{"formula": "Cl_Se defect in a free-standing 2H-WSe2 monolayer", "xc": "HSE06", "remark": "such values missed their lab check", "transition level above valence band (+1/0) [eV]": 1.34, "transition level below conduction band (+1/0) [eV]": 0.73, "transition level relative to the vacuum level (+1/0) [eV]": -4.13, "transition level above valence band (0/-1) [eV]": 2.10, "transition level below conduction band (0/-1) [eV]": -0.03, "transition level relative to the vacuum level (0/-1) [eV]": -3.37}
{"formula": "hafnium oxide HfO2", "sg": "Pca21", "case": "substitutional Li on the Hf site", "xc": "DD-RSH-CAM", "transition level above valence band (+1/0) [eV]": 1.62, "transition level below conduction band (+1/0) [eV]": 5.48, "transition level above valence band (0/-1) [eV]": 1.89, "transition level below conduction band (0/-1) [eV]": 5.21, "transition level above valence band (-1/-3) [eV]": 2.50, "transition level below conduction band (-1/-3) [eV]": 4.61}
{"formula": "4H-SiC", "sg": "P63mc", "case": "N on C's site next to a vacancy of C, in its lowest form at each charge", "xc": "DD-r2SCAN", "remark": "its two charges lie on unlike sites or axes; not checked against measurements", "transition level above valence band (+1/0) [eV]": 1.85, "pressure coefficient of the transition level's height above the valence band (+1/0) [meV/GPa]": 13, "pressure coefficient of the transition level's depth below the conduction band (+1/0) [meV/GPa]": -10}
{"formula": "interstitial O in amorphous In-Ga-Zn oxide (In:Ga:Zn = 5:1:3)", "case": "at a site where it rests at charge 0 as a peroxide ion, with O bonded to In at 2.17 Å, In at 2.21 Å, and O bonded to Zn at 2.00 Å, Zn at 2.07 Å, Zn at 2.19 Å", "xc": "HSE06", "remark": "a learned potential made the glass; not checked against measurements, and a related check on crystals missed; one site in one model", "transition level above valence band (0/-2) [eV]": 1.19}
{"formula": "oxygen interstitial (O_i) in amorphous In-Ga oxide with In:Ga = 2:1", "case": "at a site where it rests at charge 0 as a peroxide ion, with O bonded to Ga at 1.98 Å, In at 2.30 Å, In at 2.32 Å, and O bonded to Ga at 2.13 Å, In at 2.13 Å", "xc": "r²SCAN", "remark": "a learned potential made the glass; not checked against measurements, and a related check on crystals missed; one site in one model", "transition level above valence band (0/-2) [eV]": 0.70}
{"formula": "tetragonal BaTiO3", "case": "N interstitial", "xc": "DD-RSH-CAM", "remark": "the perfect host is probably unstable at 0 K; a lower state may be missing; this method missed its lab check", "transition level above valence band (+3/+2) [eV]": 1.75, "transition level below conduction band (+3/+2) [eV]": 2.61, "transition level above valence band (+2/0) [eV]": 2.48, "transition level below conduction band (+2/0) [eV]": 1.88, "transition level above valence band (0/-1) [eV]": 3.10, "transition level below conduction band (0/-1) [eV]": 1.25}
{"formula": "nearest-neighbor Cl_S–Cl_S pair on opposite sides of a free-standing 2H-MoS2 monolayer", "xc": "dielectric-dependent range-separated hybrid r2SCAN", "remark": "such values missed their lab check", "transition level above valence band (+2/+1) [eV]": 0.62, "transition level below conduction band (+2/+1) [eV]": 2.13, "transition level relative to the vacuum level (+2/+1) [eV]": -6.04, "transition level above valence band (+1/0) [eV]": 1.53, "transition level below conduction band (+1/0) [eV]": 1.22, "transition level relative to the vacuum level (+1/0) [eV]": -5.12}
{"formula": "zinc-blende ZnSe", "sg": "F-43m", "case": "Co on Zn's site", "xc": "r2SCAN with HSE06 band edges", "remark": "less sure for a partly filled d or f shell; the host's gap may be too narrow; this method missed its lab check", "transition level above valence band (0/-1) [eV]": 2.23, "transition level below conduction band (0/-1) [eV]": 0.20}
{"formula": "Pt_Mo defect in a free-standing 2H-MoSe2 monolayer", "xc": "r2SCAN+rVV10", "remark": "such values missed their lab check", "transition level above valence band (+2/+1) [eV]": -0.60, "transition level below conduction band (+2/+1) [eV]": 2.17, "transition level relative to the vacuum level (+2/+1) [eV]": -6.18, "transition level above valence band (+1/0) [eV]": 0.21, "transition level below conduction band (+1/0) [eV]": 1.36, "transition level relative to the vacuum level (+1/0) [eV]": -5.37}
{"formula": "yttrium aluminum nitride YAl3N4", "sg": "Cm", "case": "B interstitial, atomically ordered alloy", "xc": "r2SCAN with HSE06 band edges", "remark": "a charge may not be stable; a lower state may be missing; the host's gap may be too narrow", "transition level above valence band (-1/-2) [eV]": 3.69, "transition level below conduction band (-1/-2) [eV]": 0.02}
{"formula": "W_Hf defect in a free-standing 1T-HfSe2 monolayer", "xc": "r2SCAN+rVV10+SOC", "remark": "such values missed their lab check", "transition level above valence band (+2/+1) [eV]": -0.52, "transition level below conduction band (+2/+1) [eV]": 1.31, "transition level relative to the vacuum level (+2/+1) [eV]": -6.24, "transition level above valence band (+1/0) [eV]": -0.15, "transition level below conduction band (+1/0) [eV]": 0.93, "transition level relative to the vacuum level (+1/0) [eV]": -5.87}
{"formula": "monoclinic Ga2O3", "case": "complex formed by substitutional C on the O site and the H interstitial, minimum-energy configuration at every charge state", "xc": "r²SCAN", "remark": "its two charges lie on unlike sites or axes; not checked against measurements", "transition level above valence band (+1/-1) [eV]": 1.67, "pressure coefficient of the transition level's height above the valence band (+1/-1) [meV/GPa]": 1, "pressure coefficient of the transition level's depth below the conduction band (+1/-1) [meV/GPa]": 44}
{"formula": "Si", "case": "single vacancy, overall spin moment 1 μB when the defect charge is -1, 0 μB when it is -2", "xc": "r²SCAN", "remark": "the spin is unsure; this method missed its lab check", "transition level above valence band (-1/-2) [eV]": 0.72, "transition level below conduction band (-1/-2) [eV]": 0.05}
{"formula": "indium gallium zinc oxide InGaZnO4", "sg": "P2/m", "case": "complex formed by substitutional N on the O site and a vacant O site, cation-ordered structure, lowest-energy configuration for each charge state", "xc": "DD-r2SCAN", "remark": "the pair may not be bound; its two charges lie on unlike sites or axes; not checked against measurements", "transition level above valence band (+2/+1) [eV]": 1.63, "pressure coefficient of the transition level's height above the valence band (+2/+1) [meV/GPa]": -21, "pressure coefficient of the transition level's depth below the conduction band (+2/+1) [meV/GPa]": 44}
{"formula": "Nb_Ti defect in a free-standing TiS3 monolayer", "xc": "r2SCAN+rVV10+SOC", "remark": "such values missed their lab check", "transition level above valence band (+1/0) [eV]": 0.10, "transition level below conduction band (+1/0) [eV]": 0.42, "transition level relative to the vacuum level (+1/0) [eV]": -5.49}
{"formula": "an extra Co atom in hydrogenated amorphous silicon carbide (SiC:H) with 42% H", "case": "mean over cells' lowest sites", "xc": "DD-PBE0 on r2SCAN geometries", "remark": "not checked against measurements; the glass is a bond-switching model; this method may prefer other sites; charge or spin leaves the guest in some cells", "transition level above valence band (+2/+1) [eV]": 0.32}
{"formula": "magnesium oxide MgO", "case": "substitutional vanadium on the Mg site", "xc": "DD-RSH-CAM", "remark": "less sure for a partly filled d or f shell; the host's gap may be too wide; this method missed its lab check", "transition level above valence band (+3/+2) [eV]": 0.88, "transition level below conduction band (+3/+2) [eV]": 7.65, "transition level above valence band (+2/+1) [eV]": 2.48, "transition level below conduction band (+2/+1) [eV]": 6.05, "transition level above valence band (+1/0) [eV]": 4.93, "transition level below conduction band (+1/0) [eV]": 3.59}
{"formula": "an extra Co atom in amorphous Al2O3", "case": "mean over cells' lowest sites", "xc": "DD-PBE0 on r2SCAN geometries", "remark": "not checked against measurements; a learned potential made the glass", "transition level above valence band (+2/+1) [eV]": 5.04, "transition level above valence band (+1/-1) [eV]": 5.72}
{"formula": "Si2CN4", "sg": "Aea2", "case": "substitutional H on the N site, lattice site of multiplicity 8 and Wyckoff letter b, bonded to 1 C, bond lengths averaging 1.21 Å", "xc": "DD-RSH-CAM", "transition level above valence band (+2/0) [eV]": 2.06, "transition level below conduction band (+2/0) [eV]": 5.41}
{"formula": "c-In2O3", "case": "substitutional Al on the In site, on In bonded to 6 O at 2.19 Å on average, magnetization 1 μB per cell at charge +1 and 0 μB per cell at charge 0, not the lowest-energy form at charge 0", "xc": "DD-r2SCAN", "transition level above valence band (+1/0) [eV]": 1.08, "transition level below conduction band (+1/0) [eV]": 2.44}
{"formula": "β-MoSi2", "sg": "P6222", "case": "P on Si's site", "xc": "HSE06 + a hydrogenic model with r2SCAN's band mass", "remark": "an unsure finite-size correction; this method missed its lab check", "transition level above valence band (+1/0) [eV]": 0.54, "transition level below conduction band (+1/0) [eV]": 0.00}
{"formula": "Ge", "case": "Ba substitutional", "xc": "r2SCAN with HSE06 band edges", "remark": "an unsure finite-size correction; a charge may not be stable; not converged with the cell's size; spin-orbit coupling matters here, and is left out; this method missed its lab check", "transition level above valence band (-1/-2) [eV]": 0.54, "transition level below conduction band (-1/-2) [eV]": 0.22}
{"formula": "intralayer interstitial S in free-standing monolayer WS2 (2H phase)", "xc": "rev-vdW-DF2", "remark": "the same atoms are lower as another defect; such values missed their lab check", "transition level above valence band (+2/+1) [eV]": -0.51, "transition level below conduction band (+2/+1) [eV]": 2.37, "transition level relative to the vacuum level (+2/+1) [eV]": -6.44, "transition level above valence band (+1/0) [eV]": 0.18, "transition level below conduction band (+1/0) [eV]": 1.68, "transition level relative to the vacuum level (+1/0) [eV]": -5.74}
{"formula": "zinc oxide ZnO", "case": "Cu interstitial", "xc": "HSE06", "remark": "a lower state may be missing; less sure for a partly filled d or f shell; the host's gap may be too narrow; this method missed its lab check", "transition level above valence band (+2/+1) [eV]": 0.58, "transition level below conduction band (+2/+1) [eV]": 1.97}